Simulation summary

compound  case  functional  remark  result
InAs  Zr_In, charge +1, no free-carrier scattering  HSE06 (partly with r²SCAN force constants) + T-matrix and Boltzmann transport  the same calculation in r2SCAN missed its lab check on dopants that give free carriers; the defect's scattering is probably a little low  defect concentration for a 10% reduction in lattice thermal conductivity at 300 K 1.3e+19 cm⁻³; defect concentration for a 50% reduction in lattice thermal conductivity at 300 K 2.1e+20 cm⁻³
m-HfO2  Cu_Hf, charge +1, spin 1, about C1 symmetry, nucleus: O with 1 Cu at 1.80 Å and 2 Hf at 2.08 to 2.20 Å, 2.62 Å from the atom with the most spin  r²SCAN on HSE06 geometries  a lower, rearranged state exists; the ground state is unsure  ¹⁷O quadrupole coupling constant -7.43 MHz; local spin population from Voronoi analysis 0.055 electrons
WS2/Ga2S3 heterobilayer with polar α-In2Se3-type Ga2S3  2×2 on √3×√3 cells, rotated by 30°, the polar layer strained to fit, the polar layer's dipole away from WS2, which lies on its sixfold side  rev-vdW-DF2  not checked against measurements  valence-band maximum (VBM) vs. vacuum above the slab -5.942 eV; conduction band edge with respect to the vacuum level above the slab -5.378 eV
amorphous indium-gallium oxide (3:1 In:Ga)  In atom (neighbours O at 2.12, 2.15, 2.15, 2.27 and 2.38 Å; H at 1.80 Å; nearest metal In at 3.30 Å; 1.8 Å from the defect) at interstitial H (charge -1; as H on metal; nearest metals In at 1.8 Å, In at 1.9 Å, Ga at 2.8 Å, Ga at 3.2 Å and In at 3.5 Å)  HSE06 on r²SCAN geometries  such values missed their lab check, which had only other elements; a learned potential made the glass; usually not the lowest form at this charge  ¹¹⁵In C_Q -194 MHz; asymmetry parameter of the nuclear quadrupole interaction 0.87
reaction AlH3(N(CH3)3)* → AlH2(N(CH3)3)* + H* on Al-terminated θ-CuAl2(001)  -  harmonic transition-state theory on r²SCAN+rVV10//rev-vdW-DF2  the same calculation in rev-vdW-DF2 missed its lab check on barriers  log10(k1/s⁻¹), forward step, T = 200 °C 7.0; log10(k1/s⁻¹), forward step, T = 300 °C 8.2; log10(k1/s⁻¹), forward step, T = 400 °C 9.0; log10 of the reverse rate constant in s⁻¹ at 300 °C, per site at unit coverages 11.0; log10 of the reactive sticking probability at 300 °C 0.0
complexation equilibrium [Cu(H2O)6]²⁺ + C4H5NO4²⁻ ⇌ [Cu(C4H5NO4)(H2O)3] + 3 H2O in water  ligand, in any protonation state: iminodiacetate  ωB97M-V/C-PCM//B3LYP-D4 with no outer waters  the same calculation in ωB97M-V/SMD missed its lab check  binding constant expressed as log10 K at 25 °C 35.8
S + Cd system (two neutral atoms in free space)  lowest electronic state found, spin-unrestricted  scalar-relativistic r²SCAN  -  net unpaired electron count at an internuclear distance of 1.2 Å 0.00; net unpaired electron count at an internuclear distance of 1.3 Å 0.00; net unpaired electron count at an internuclear distance of 1.4 Å 0.00; net unpaired electron count at an internuclear distance of 1.5 Å 0.00; net unpaired electron count at an internuclear distance of 1.6 Å 0.00; net unpaired electron count at an internuclear distance of 1.8 Å 0.00
(01-12) GaF3 at the fivefold site  reaction Ga* + 3 F* + 2 PMe3(g) → Ga vacancy + GaF3(PMe3)2(g) at a top Ga atom (originally bonded to 5 F), 2.01 nm² cell  RPBE//r²SCAN+rVV10  not checked against measurements  net reaction energy per atom removed 0.55 eV
hydroxyl-terminated α-Al2O3(0001) at a bridging OH coverage of 15.3 nm⁻²  F atom (bonded to Ge; accepting an H bond from O; one of 4 alike) of intact adsorbed GeF4, coverage 0.73 per nm²  HSE06 ΔSCF on r²SCAN+rVV10 geometries  not checked against measurements  F 1s core-level shift with respect to Ge-bound F in gaseous GeF4 -3.90 eV
amorphous InGaZnO4 (cooled at 3 K/ps)  Zn atom (neighbours O at 1.93, 1.98 and 1.99 Å; nearest metal Ga at 2.99 Å; 2.12 Å from the defect) at an O vacancy (charge +1; the missing O was bonded to 1 In, 1 Ga and 2 Zn; nearest metals Ga at 1.8 Å, Zn at 2.1 Å, Zn at 2.5 Å, In at 2.6 Å and Ga at 3.5 Å)  LAK on r²SCAN geometries  not checked against measurements; a learned potential made the glass; it may ionize in a larger cell; the isotropic part lacks core polarization; this form is never the stable one in HSE06  isotropic value of the ⁶⁷Zn hyperfine A tensor 159 MHz; principal ⁶⁷Zn hyperfine coupling constant of smallest magnitude 150 MHz; ⁶⁷Zn HFC tensor principal value of intermediate magnitude 151 MHz; principal value of A(⁶⁷Zn) with the largest magnitude 175 MHz
C + Mn system (two neutral atoms in free space)  lowest electronic state found, relative to the separate atoms  scalar-relativistic MP2  not checked against measurements  V(r = 0.35 Å) 882.5 eV; V(r = 0.4 Å) 633.1 eV; V(r = 0.45 Å) 464.0 eV; V(r = 0.5 Å) 340.9 eV; V(r = 0.6 Å) 182.2 eV; V(r = 0.7 Å) 97.98 eV
amorphous mixed oxide of indium, gallium and zinc in the atomic proportions 1:1:4  O atom (neighbours Ga at 1.82 Å (which has 4 O), Zn at 1.88 Å (4 O), In at 2.21 Å (6 O)), defect-free, quenched sample 2, 1 eV broadening, energy scale calibrated to ZnO's measured peak  r²SCAN with half a core hole  such values missed their lab check; a learned potential made the glass  onset energy of the oxygen K-edge NEXAFS spectrum at the 0.25 Mb level 532.27 eV; centroid energy of the O K-edge absorption spectrum between 528 and 548 eV 538.64 eV; O K-edge XANES peak energy (peak 1 of 3) 534.7 eV; O K-edge photoabsorption peak location (no. 2 of 3) 537.4 eV; oxygen K-edge NEXAFS peak position (3rd peak out of 3) 543.6 eV